Crystal & Case & Method & Integrated spin magnetization in the atom's Voronoi volume [electrons] \\
\hline
Si & gallium–gallium complex (Ga_Si–Ga_Si), charge -1, spin 1/2, about D3d symmetry, nucleus: Ga with 3 Si at 2.38 Å and 1 Ga at 2.59 Å, part of the defect and with the most spin, mean of 2 alike & DD-PBE0 on HSE06 geometries & 0.229 \\